Computed values

compound  case  theory  remark  Fermi-contact hyperfine coupling a for silicon-29 [MHz]  anisotropic part b of the silicon-29 hyperfine interaction (where A∥ = a + 2b) [MHz]
elemental silicon  N_{Si}-Au_{Si} associate, charge -1, spin 1/2, about Cs symmetry, nucleus: Si with 3 Si at 2.31 to 2.34 Å and 1 Au at 2.36 Å, 2.36 Å from the atom with the most spin  DFT-HSE06  rough, as it's sensitive to the k-mesh; the isotropic part lacks core polarization  24.4  0.78